DFT results

compound; case; theory; remark; ΔBE(Zn 2p) relative to the Zn mean in the defect-free film [eV]
InGaZnO4 in the amorphous state; "Zn atom (neighbours O at 1.93, 2.06, 2.07, 2.17 and 2.22 Å; nearest metal Zn at 2.66 Å), sample 8, generated by quenching, no defect introduced"; r2SCAN ΔSCF; "not checked against measurements; a learned potential made the glass"; 0.01
a-In–Ga–Zn–O with cation ratio In:Ga:Zn = 1:3:6; "Zn atom (neighbours O at 1.92, 1.98, 2.15, 2.22 and 2.30 Å; nearest metal Ga at 2.80 Å; 3.67 Å from the defect) at interstitial H (charge +1; as a hydroxyl; nearest metals Zn at 2.4 Å, Ga at 2.4 Å, Ga at 2.5 Å, Ga at 2.5 Å and Zn at 2.6 Å)"; LAK ΔSCF on r2SCAN geometries; "not checked against measurements; a learned potential made the glass; includes a lasting rearrangement of the glass; without the cell's charged background, about 0.2 eV higher per unit of positive charge"; -0.25
indium zinc oxide (amorphous, 1 In per 3 Zn); "Zn atom (neighbours O at 1.94, 1.98, 1.99 and 2.08 Å; nearest metal Zn at 2.69 Å), sample 4, generated by quenching, no defect introduced"; r2SCAN ΔSCF; "not checked against measurements; a learned potential made the glass"; -0.14